First-principles data

- Bi2STe2 [Cm]: r2SCAN+D3(BJ) mean first-shell distance ⟨R⟩ for the Bi site 2.942 angstrom
- ordered Bi₂Te₁.₅S₁.₅ [Cm]: rev-vdW-DF2 mean first-shell distance ⟨R⟩ for the Bi site 2.920 angstrom
- FeAuBi4 [P2/m]: GGA-PBEsol mean first-shell distance ⟨R⟩ for the Bi site 2.788 angstrom
- Zr3PdNi3Bi4 [Pm]: r²SCAN mean first-shell distance ⟨R⟩ for the Bi site 2.927 angstrom
- ScBi₃Se₄Te₂ [Cm]: rev-vdW-DF2 mean first-shell distance ⟨R⟩ for the Bi site 2.984 angstrom